DFT results

CaCl6InPu (P-31c) was studied in r²SCAN+U, where its mean atoms-in-molecules (AIM) basin volume for Ca equals 13.3 Å^3, its mean atoms-in-molecules (AIM) basin volume for In equals 33.3 Å^3, its mean atoms-in-molecules (AIM) basin volume for Pu equals 20.7 Å^3 and its mean atoms-in-molecules (AIM) basin volume for Cl equals 36.5 Å^3.

TaPt9Sn2 (P4/mmm) was studied in DFT-r2SCAN, where its mean atoms-in-molecules (AIM) basin volume for Ta equals 11.5 Å^3, its mean atoms-in-molecules (AIM) basin volume for Pt equals 17.1 Å^3 and its mean atoms-in-molecules (AIM) basin volume for Sn equals 14.0 Å^3.